First-principles data

La4Au2O9 in Pbcn, orthorhombic / r²SCAN (remark: without LO-TO splitting) / top zone-centre optical mode: 637 cm^-1
lithium indium diphosphate in P21, monoclinic / HSE06 (remark: without LO-TO splitting) / top zone-centre optical mode: 1224 cm^-1